Simulation summary

With r²SCAN, we obtain for an O atom (bonded to 1 In, 2 Ga and 1 Zn; 3.76 Å from the defect) at an O vacancy (charge 0; the missing O was bonded to 1 In, 1 Ga and 1 Zn; nearest metals In at 1.8 Å, Zn at 1.9 Å, Ga at 2.3 Å, In at 2.9 Å and In at 3.5 Å) in amorphous InGaZnO4 (remark: not checked against measurements; a learned potential made the glass; with the core hole its sign may differ) an initial-state O 1s core-level shift (CLS) from the mean O binding energy in the defect-free film of -0.08 eV and an initial-state chemical shift of the O 1s XPS binding energy from the same atom's defect-free value of -0.26 eV.